Crystal & Space group & Theory & Result \\
\hline
Rb2AgTaSe4 & Fddd & r2SCAN+rVV10 & shortest Ta–Se bond length 2.41 angstrom; shortest Ag–Se bond length 2.64 angstrom; shortest Rb–Se bond length 3.51 angstrom \\
CsNa(ClO$_{3}$)$_{2}$ & C2/c & r2SCAN meta-GGA & shortest Cl–O bond length 1.47 angstrom; shortest Na–O bond length 2.36 angstrom; shortest Cs–O bond length 3.09 angstrom \\
ZrNb$_{14}$W & Cmmm & r2SCAN meta-GGA & shortest Nb–Nb distance 2.82 angstrom; shortest Nb–W bond length 2.84 angstrom; shortest Zr–Nb bond length 2.87 angstrom \\
La$_{2}$NiSn$_{6}$ & Amm2 & r2SCAN meta-GGA & shortest Ni–Sn bond length 2.49 angstrom; shortest Sn–Sn distance 2.86 angstrom; shortest La–Sn bond length 3.32 angstrom \\
Hf$_{6}$FePt$_{2}$ & Amm2 & r2SCAN meta-GGA & shortest Hf–Fe bond length 2.49 angstrom; shortest Hf–Pt bond length 2.76 angstrom \\
half-Heusler ZrNiGe & - & r2SCAN meta-GGA & shortest Ni–Ge bond length 2.54 angstrom; shortest Zr–Ni bond length 2.54 angstrom \\
Rb$_{4}$KMg$_{3}$F$_{12}$ & Im$\bar{3}$m & r2SCAN meta-GGA & shortest Mg–F bond length 1.86 angstrom; shortest K–F bond length 2.40 angstrom; shortest Rb–F bond length 3.01 angstrom \\
Ta$_{4}$ZnSi & P4/mcc & r2SCAN meta-GGA & shortest Si–Si distance 2.52 angstrom; shortest Zn–Zn distance 2.52 angstrom; shortest Ta–Si bond length 2.63 angstrom \\
ScZrCu2 & Pm & r2SCAN meta-GGA & shortest Zr–Cu bond length 2.63 angstrom; shortest Sc–Cu bond length 2.66 angstrom \\
K$_{3}$Tl(SeO$_{3}$)$_{2}$ & P$\bar{3}$ & r2SCAN meta-GGA & shortest Se–O bond length 1.70 angstrom; shortest K–O bond length 2.75 angstrom; shortest Tl–O bond length 2.76 angstrom \\
CuRh$_{2}$O$_{6}$ & P4$_{2}$/mnm & r2SCAN+U & shortest Rh–O bond length 1.92 angstrom; shortest Cu–O bond length 1.95 angstrom \\
NbWO$_{4}$ & Cmmm & r2SCAN+U & shortest Nb–O bond length 1.96 angstrom; shortest W–O bond length 2.11 angstrom \\